We ran GGA-PBE on intermetallic AuZn2Ga2 (space group No. 37) (fixed AuZn2Sn2 cell) (remark: doubtful: a control may not isolate what it is meant to, or may not be quite as described) and found that its average nearest-neighbor distance is 2.641 Å and its mean distance d_avg of the 5 nearest atoms from the Ga site is 2.827 Å.

When a 2D slab of gallium monosulfide (GaS) (fixed GaSe cell) is calculated with GGA-PBEsol, the average nearest-neighbor distance is 2.382 Å, the thickness between the outermost atoms is 4.448 Å and the mean distance d_avg of the 3 nearest atoms from the S site is 2.382 Å.

When W3MoS8 (tungsten molybdenum sulfide) (space group No. 25) (-1.5% biaxial (010) strain at constant perpendicular cell length) is calculated with PBE+D3(BJ), the average nearest-neighbor distance is 2.395 Å, the shortest W–neighbor distance in the first coordination shell is 2.391 Å and the maximum distance from W to its first-shell neighbors is 2.398 Å.

We ran r2SCAN+rVV10 on Mo4S3Te5 (space group Cm) (-2.25% uniaxial strain along [100], other dimensions held) and found that its average nearest-neighbor distance is 2.588 Å, its shortest Mo–neighbor distance in the first coordination shell is 2.421 Å and its maximum distance from Mo to its first-shell neighbors is 2.733 Å.